First-principles data

compound	space group	system	functional	remark	effective mass of electrons [m_e]
PtZrS<sub>2</sub>Se<sub>2</sub>	-	2D sheet, +4.5% uniaxial strain along a shortest lattice vector, other dimensions held	GFN1-xTB (tight binding)	doubtful	0.67
Pb<sub>3</sub>ZnO<sub>4</sub>	P4mm	on the lattice of ZnSn3O4	r2SCAN+D3(BJ)	-	0.46
sodium silicide	C2/c	+2.4% biaxial strain in the (001) plane, other dimensions held	DFT (PBEsol)	-	0.28
TaSbO<sub>5</sub>	Amm2	-	TPSS	-	0.46